{"formula": "clean TiN(100)", "case": "reaction Ru(chd)(CO)3 → C9H7O3Ru* + H* (by C-H scission, on the surface's metal atoms; Ru(chd)(CO)3 = tricarbonyl(1,3-cyclohexadiene)ruthenium) at a full inhibitor layer of butanethiol (bound by BuSH → C4H9S* + ½ H2; 5.6 per nm²), 1.78 nm² cell, gas at 10 Pa", "xc": "transition-state theory on r2SCAN+rVV10", "remark": "not checked against measurements; from a constrained structure, not a true saddle; the inhibitors move aside, over an unknown barrier; the reference layer relaxed to a lower form; with estimated vibrations", "log10 of the reactive sticking coefficient at 250 °C": -54.1}
{"formula": "W (110), bare", "case": "reaction [CH3S]* + MoCl5 → Cl* + [CH3S]MoCl4 at a full inhibitor layer of methanethiol (bound by MeSH → CH3S* + ½ H2; 8.1 per nm²), less one molecule per cell,, 1.48 nm² cell, gas at 10 Pa", "xc": "transition-state theory on rev-vdW-DF2//r2SCAN+rVV10", "remark": "not checked against measurements; each molecule is taken to wait as the bound ion; from a constrained structure, not a true saddle; the products lie above the transition state; the reference layer relaxed to a lower form; with estimated vibrations", "log10 of the reactive sticking coefficient at 400 °C": -2.7}
{"formula": "amorphous Al2O3 film surface with an areal OH density of 7.2/nm²", "case": "reaction [C2H5O]* + Mo(PhEt)2 → [C2H5O]Mo(PhEt)* + PhEt (Mo(PhEt)2 = bis(ethylbenzene)molybdenum) at a full inhibitor layer of ethanol (bound by EtOH + OH* → C2H5O* + H2O; 5.4 per nm²), less one molecule per cell,, 1.11 nm² cell, gas at 10 Pa", "xc": "transition-state theory on optB88-vdW//r2SCAN+rVV10", "remark": "not checked against measurements; from a constrained structure, not a true saddle; one patch of a glass that a learned potential made; the slab has a lower form; the top may be a constrained point on the way into the layer; with estimated vibrations", "log10 of the reactive sticking coefficient at 250 °C": -24.3}
{"formula": "bare Mo(110)", "case": "reaction Mo(PhEt)2 → C16H19Mo* + H* (by C-H scission; Mo(PhEt)2 = bis(ethylbenzene)molybdenum) at a full inhibitor layer of aniline (bound by aniline → C6H6N* + ½ H2; 2.6 per nm²), 1.54 nm² cell, gas at 10 Pa", "xc": "transition-state theory on rev-vdW-DF2//r2SCAN+rVV10", "remark": "not checked against measurements; a spectator ligand has slipped on or left its metal; a structure isn't fully relaxed; an unconfirmed saddle; the inhibitors move aside, over an unknown barrier; with estimated vibrations", "log10 of the reactive sticking coefficient at 250 °C": -23.0}